compound, space group, system, theory, remark, result
aluminium nitride (AlN), -, "C-Sc pair (C_N–Sc_Al), lowest-energy configuration for each charge state", r²SCAN, its two charges lie on unlike sites or axes; one charge would lose its carrier to a band; not checked against measurements, (3+/0) charge transition level above the VBM -0.14 eV; linear pressure coefficient of ε(+3/0) − E_VBM -10 meV/GPa; pressure derivative of the (+3/0) level depth below the conduction-band minimum 52 meV/GPa
"SiO2 (amorphous, OH coverage 4.1 nm⁻²)", -, "reaction O-H* + O-B(OEt)2* → (O)2B(OEt)* + EtOH (later ligand exchange; following O-H* + B(OEt)3 → O-B(OEt)2* + EtOH; the grafted B is bonded to one O of the surface), cell area 1.45 nm²", transition-state theory on HSE06-D3(BJ)//r²SCAN+rVV10 with a CCSD(T) cluster correction, r2SCAN+rVV10 missed its lab check on barriers; one patch of a glass that a learned potential made, decadic logarithm of the unimolecular rate constant in s⁻¹ for barrier crossing at 100 °C -1.5; decadic logarithm of the unimolecular rate constant in s⁻¹ for barrier crossing at 200 °C 1.2; decadic logarithm of the unimolecular rate constant in s⁻¹ for barrier crossing at 300 °C 2.9; decadic logarithm of the unimolecular rate constant in s⁻¹ for barrier crossing at 400 °C 4.1
GeSe2 in non-crystalline form, -, "one H2 molecule, at one cell's bottleneck, in a ring of 11 Ge and 11 Se atoms, centred 2.54 Å from the nearest atom of the undisturbed glass, closest contact H to Se 2.60 Å", rev-vdW-DF2 on r²SCAN+rVV10 geometries, not checked against measurements; a learned potential made the glass, "Ea for permeation (highest transition state on the easiest route through the glass vs. the free gas) 0.25 eV; overall diffusion barrier along the optimal minimum-energy path (MEP) through the glass, referenced to the lowest-energy site 0.37 eV"
RuCl2(CO)3 adsorbate on the aluminum-terminated (100) face of RuAl already covered by 14.9 additional aluminum atoms per square nanometer, -, supercell area of 1.07 nm², RPBE//rev-vdW-DF2, the same calculation in rev-vdW-DF2 missed its lab check on clean surfaces; it may split as it lands; an adsorbed state may be short-lived; the layer is metastable, adsorption energy relative to that on the clean surface (positive = destabilized) 1.38 eV
hexagonal zirconium boride (ZrB2), "P6/mmm, no. 191", Zn hopping between interstitial positions, PBEsol on r²SCAN geometries, not checked against measurements; may not be converged with the cell's size, dissolution energy of Zn at the rate-limiting saddle point (reference: bulk zinc) 10.86 eV
cubic elemental tantalum (Ta), "Im-3m, no. 229", "kink in the [001]-directed step bounding the (110) terrace, modeled as a stepped and kinked (10 5 -1) surface, not reconstructed, inter-kink distance = 8.2 Å, terrace width = 7.0 Å", RPBE on rescaled PBEsol geometries, the same calculation in r2SCAN+rVV10 missed its lab check, E_kink 257 meV; inverse linear density of thermal kinks estimated at 25 °C with no kink–kink interaction 3600 nm; inverse linear density of thermal kinks estimated at 200 °C with no kink–kink interaction 90 nm; inverse linear density of thermal kinks estimated at 400 °C with no kink–kink interaction 14 nm
the reaction N2H4* → 2 NH2* on Mo(110) precovered with 5.3 Cl per nm², -, 1.12 nm² cell, rev-vdW-DF2, "this method missed its lab check on clean surfaces' barriers; the layer rearranges into a higher form than its reference, and a lower one may exist; any barrier to entering the layer is left out", "transition-state level on the energy profile, with the gas-phase reactant as zero -1.19 eV"
AlH(CH3)2 adsorbed on Al/Co-terminated CoAl(110) precovered with 3.3 PF3 per nm², -, 0.91 nm² cell, rev-vdW-DF2, "a pose with a barely broken bond is lower; an adsorbed state may be short-lived; only a state on top of the layer, and a chemisorbed one may have been missed; it may split as it lands", total net Bader charge summed over the adsorbate atoms 0.03 e; adsorption-induced work function change 0.01 eV; highest-frequency harmonic mode of the adsorbate 3016 1/cm
orthorhombic lead(II) zirconate (PbZrO3), "Pbam, no. 55", Mo substitutional on Zr, DD-RSH-CAM, this charge state isn't settled, "shortest Mo–O bond length, q = -1 2.10 Å; off-center displacement of Mo (charge state -1) 0.10 Å; shortest Mo–O bond length, q = -3 2.07 Å; off-center displacement of Mo (charge state -3) 0.10 Å"
α-beryllium monoxide, -, "Ca-vacancy pair (Ca_Be–Vac_Be), minimum-energy geometry along the jump path", GGA-PBEsol, a rival form or path lies close; not checked against measurements, "relaxation volume at charge -2, Fermi level at the top of the valence band 19.1 Å³; trace of the relaxation volume tensor for q = -2, EF at the CBM 3.7 Å³"
arsenic vacancy with 2 added hydrogen atoms near the interface of Al2O3 on Ga-terminated GaAs(001), -, "1.7 Å deep in GaAs, from interface 1 at its cation-terminated top (001) face bordering Al2O3", TASK, one site in one model; one charge is only metastable; the same calculation in HSE06 missed its lab check, (-2/-3) charge transition level above the VBM of GaAs 1.71 eV
MgZn7Se8, F-43m, "Ni on Zn's site, an ordered alloy, on the 24g site with 4 Se neighbours at a mean 2.46 Å", r²SCAN with HSE06 band edges, such peaks were too low in GaN; this method missed its lab check on levels, "free-to-bound emission peak (radiative hole capture, initial q = -1) 1.72 eV"
"4-atom Ni cluster on the bare, p(2×2)-reconstructed Si(100) surface with buckled dimers", -, "lowest-energy structure found, unreacted with the surface", r²SCAN+rVV10 in VASP, "this method missed its lab check; an atom lies within the surface; the lowest form lies wholly beneath the top layer; rests on an intact structure that is metastable against reacting with the surface; the flat form may be barely stable, or a saddle; the flat form isn't level", average energy per atom needed to remove all atoms of the cluster from the surface to vacuum as free atoms 4.89 eV
single Co adatom on Al(111) with 0.25 ML Bi substituted into the top layer, -, -, GGA-PBEsol, "the same calculation in r2SCAN+rVV10 missed its lab check on metal adatoms; the adatom is metastable, as it's lower once it enters or rearranges the surface; the adatom is partly embedded, or the surface buckles under it; the added element's arrangement is assumed", adsorption energy referenced to the isolated gas-phase atom (negative if bound) -4.991 eV
vapor-phase conversion of Ga(C2H5)3 and In(CH3)3 into Ga(C2H5)2(CH3) and In(C2H5)(CH3)2 by exchange of ligands, -, -, PBE0-D3(BJ)//ωB97X-D3(BJ), not checked against measurements, heat of reaction ΔH at 298 K 0.7 kJ/mol
"Cl transfer from adsorbed SiH3Cl to the surface, leaving adsorbed SiH3, on Si-terminated C54-TiSi2(111) already bearing 3.7 N(CH3)2 per square nanometer", -, supercell area of 1.36 nm², harmonic transition-state theory on optB88-vdW//rev-vdW-DF2, "the same calculation in rev-vdW-DF2 missed its lab check on clean surfaces' barriers; an adsorbed state may be short-lived; it may split as it lands; the layer rearranges into a higher form than its reference, and a lower one may exist", "log10(k1/s⁻¹), forward step, T = 200 °C 2.1; log10(k1/s⁻¹), forward step, T = 300 °C 3.6; log10(k1/s⁻¹), forward step, T = 400 °C 4.6"
pristine Cu2O(111) after adsorption of 14.5 HCl/nm², -, 1.24 nm² supercell, r²SCAN+rVV10, "a rebuilt layer, which a real surface needn't reach", "mean Bader charge on the unmodified surface, lifted Cu bonded to 3 added Cl 0.58 e; mean Bader charge on the modified surface, lifted Cu bonded to 3 added Cl 0.57 e; average length of the intact Cu–Cu back bonds before surface modification, for a lifted surface Cu that binds 3 added Cl 2.487 Å; mean length after the modification step of the back bonds to copper that remain intact, at a lifted surface copper atom bonded to 3 of the added chlorine atoms 2.670 Å"
cubic elemental rhodium (Rh), "Fm-3m, no. 225", "Mo randomly substituted for Rh, 12.0 defects per 100 lattice sites", GGA-PBEsol, -, typical spacing from one molybdenum atom to the closest other molybdenum atom 2.82 Å; typical nearest-neighbor distance from Mo to Rh 2.62 Å; typical spacing from one rhodium atom to the closest other rhodium atom 2.65 Å
a-In-Ga-O (cation ratio In:Ga = 1:2), -, "O atom (neighbours Ga at 1.85 Å (which has 4 O), In at 2.10 Å (5 O), In at 2.16 Å (5 O)), quenched sample no. 5, free of defects, convolved with a 1 eV broadening function, energies calibrated on the observed peak of ZnO", LAK with a full core hole on r²SCAN geometries, such values missed their lab check; a learned potential made the glass, photon energy at which the O K-edge absorption cross section first reaches 0.25 Mb 531.97 eV; centre of gravity of the oxygen K-edge X-ray absorption spectrum over 528–548 eV 538.36 eV; O K-edge XAS peak position (1st of 3 peaks) 533.6 eV; O K-edge NEXAFS peak energy (2nd peak out of 3) 535.9 eV; O K-edge XANES peak position (peak 3 of 3) 546.2 eV
formation of OH* and H* from H2O* on the Ir(111) slab with Cp preadsorbed at a surface density of 1.9 nm⁻², -, supercell area of 1.61 nm², rev-vdW-DF2, "this method missed its lab check on clean surfaces' barriers; the layer has a lower arrangement that the search missed; counts from the reactant's rearranged layer; the top may be too high, as its layer is in a higher form than the reactant's; it binds differently on the clean surface; the clean surface's cell may differ in width", "ETS(covered) − ETS(clean), both relative to the gas phase 0.08 eV"
reaction Ti(NH2)CpCl3* → Ti(HCl)Cp(NH)Cl2* on N/Ti-terminated TiN(100), -, -, r²SCAN+rVV10//rev-vdW-DF2, this method puts whole depositions too far uphill; a bond is so stretched that an adsorbate may be little more than its pieces, "surface reaction energy ΔE, each adsorbate in its own cell 2.04 eV"
surface reaction AlI3* + CuI* → AlI4* + Cu* on an Al/Cu-terminated θ-CuAl2(101) slab, -, -, r²SCAN+rVV10//rev-vdW-DF2, the same calculation in rev-vdW-DF2 missed its lab check; further bonds break past the saddle; the top lies below the separated reactants or products, ΔE‡ from the separately adsorbed reactants 0.53 eV
AlH(CH3)2* → AlH(CH3)* + CH3* on Al-terminated Al3Ta(110) with 3.6 N(CH3)2 nm⁻² preadsorbed, -, supercell area of 1.4 nm², RPBE//rev-vdW-DF2, this method puts whole depositions too far uphill; an adsorbed state may be short-lived, "surface reaction energy ΔE, each adsorbate in its own cell -0.80 eV"
a-In-Ga-O (cation ratio In:Ga = 1:5), -, "O atom (bonded to 3 Ga; 2.72 Å from the defect) at an O vacancy holding one H (charge +1; as H on metal; the missing O was bonded to 3 Ga; nearest metals Ga at 1.8 Å, Ga at 2.0 Å, Ga at 2.1 Å, Ga at 3.1 Å and Ga at 3.6 Å)", r²SCAN, "not checked against measurements; a learned potential made the glass; without the cell's charged background, about 0.2 eV higher per unit of positive charge; with the core hole its sign may differ", "initial-state O 1s core-level binding energy shift relative to the O average in the defect-free film 0.36 eV; O 1s BE shift (initial state only, same atom, defective minus pristine) -0.16 eV"
solid Hf(C14H18)2, -, "molecular crystal, space group C2221, 8 formula units per primitive cell", rev-vdW-DF2, -, density 1.672 g/cm^3; minimum cell length 17.036 Å; intermediate lattice parameter 18.554 Å; greatest of the three unit-cell edge lengths 27.697 Å
rhombohedral LaAlO3, R-3c, "N on O's site next to Si on Al's site, charge 0, atom: Si with 1 N at 1.79 Å and 5 O at 1.84 to 1.86 Å, part of the defect", r²SCAN ΔSCF, such values missed their lab check; the frozen core may make Si's shifts 10 to 20% too large, "Si 2p BE shift referenced to the silicon-on-aluminum defect with charge +1 -0.60 eV; initial-state term of ΔEB(Si 2p) (reference: Si on the Al site, defect charge +1) -0.49 eV; Si 2p XPS shift due to final-state effects (referenced to silicon substituting for aluminum in the +1 charge state) -0.11 eV"
antipolar o-Hf0.5Zr0.5O2 (Pbca) containing 3.12% Al and 3.12% Gd on a cation basis plus compensating V_O on 1.56% of the O sublattice, -, "zero pressure, one Hf15Zr15AlGdO63 SQS", HSE06 on r²SCAN+rVV10 geometries, not checked against measurements; 4f levels left out, "HOMO energy relative to the polar Pca2_1 phase, anion-aligned -0.12 eV; ΔEC relative to the polar Pca21 phase (aligned at the anions) 0.06 eV"
germanium (Ge), -, "As-vacancy complex (As_Ge–Vac_Ge), at the measured lattice, charge 0, spin 1/2, about Cs symmetry, nucleus: Ge with 3 Ge at 2.47 to 2.55 Å, 3.52 Å from the atom with the most spin, mean of 2 alike", HSE, probably depends on the cell's size; sensitive to the k-mesh; the isotropic part lacks core polarization, germanium-73 hyperfine tensor eigenvalue closest to zero -31.7 MHz; germanium-73 hyperfine tensor eigenvalue with the middle absolute value -32.6 MHz; largest-magnitude principal value of the ⁷³Ge hyperfine tensor -37.9 MHz
hafnon (hafnium(IV) silicate), -, "P-Ti pair (P_Si–Ti_Hf), charge -3, spin 1, about C1 symmetry, nucleus: P with 3 O at 1.56 to 1.60 Å and 1 Si at 2.33 Å, part of the defect, 2.88 Å from the atom with the most spin", HSE, the isotropic part lacks core polarization, isotropic hfcc a(³¹P) 0.38 MHz; dipolar ³¹P hyperfine coupling T (A∥ = A_iso + 2T) 1.55 MHz
As2Se3 in non-crystalline form, -, "one CH4 molecule, saddle point at a single cell's diffusion bottleneck, whose center is 2.43 Å from the closest atom of the guest-free glass, closest contact d(H–Se) = 2.44 Å", r²SCAN+rVV10, a learned potential made the glass; a lower path may be missing, "guest harm. vib. freq. (7th highest, glass fixed) 1310 1/cm; guest harm. vib. freq. (8th highest, glass fixed) 1290 1/cm; guest harm. vib. freq. (9th highest, glass fixed) 1280 1/cm; guest harm. vib. freq. (10th highest, glass fixed) 400 1/cm; guest harm. vib. freq. (11th highest, glass fixed) 290 1/cm; guest harm. vib. freq. (12th highest, glass fixed) 250 1/cm"
an adatom of Al on free-standing monolayer arsenene (buckled honeycomb), -, -, HSE, "such sites, shapes and spins missed their lab check", "h_Al above the outer atomic plane (q = 0) 0.50 Å; q_Bader(Al), charge state 0 1.88 e; total magnetic moment (spin only) in charge state -1 0.0 μB; nearest-neighbor Al–As distance in charge state -1 2.38 Å; q_Bader(Al), charge state -1 1.85 e"
hafnium zirconate (HfZrO4), "Pc, no. 7", "La-vacancy pair (La_Zr–Vac_O), ordered phase of the alloy, minimum-energy defect configuration at each q", DD-r²SCAN, not checked against measurements, "minimum eigenvalue of the elastic dipole tensor P(q = +1), electron chemical potential at the VBM (positive for a defect that expands the host) 7.3 eV; intermediate principal double-force moment of the defect (elastic dipole, positive = expansive), charge +1, Fermi level at the top of the valence band 12.0 eV; largest eigenvalue of the defect force-dipole tensor at charge +1, with the Fermi level at the valence band edge (positive when the defect expands the lattice) 13.0 eV"